{"compound": "Nb11W", "space_group": "Immm, orthorhombic", "system": "neutral missing Nb atom (site 3 of 5), 36-atom cell", "method": "HSE06 hybrid DFT", "density of states N(E) averaged over approximately EF ± 0.4 eV [states/eV per atom]": 1.093}
{"compound": "Al3CuRh2", "space_group": "P2/m, monoclinic", "method": "PET-OMat-S (machine-learned potential)", "average volume per atom [Å3/atom]": 13.5}